Computed values

Task: estimate the HSE06 result for intermetallic MgPd₆Al (No. 123).
Answer: lowest Γ-point phonon frequency excluding acoustic modes (imaginary reported as negative) 86.72 1/cm